DFT results

With PBEsol, we obtain for AgBiOSe (P4/nmm, #129) (+3% biaxial strain in the (110) plane, other dimensions held) a lowest optical-branch frequency at the BZ center (negative for an imaginary mode) of -31.44 cm⁻¹.
With PBEsol, we obtain for FrAuS (Cmcm) a lowest optical-branch frequency at the BZ center (negative for an imaginary mode) of 23.70 cm⁻¹.
With HSE06+D3, we obtain for InCl2Br (C2/m, #12) (+3% shear strain between [010] and [001]) a lowest optical-branch frequency at the BZ center (negative for an imaginary mode) of 54.84 cm⁻¹.
With rVV10, we obtain for SBr (Aea2) (at 6 GPa) a lowest optical-branch frequency at the BZ center (negative for an imaginary mode) of 51.38 cm⁻¹.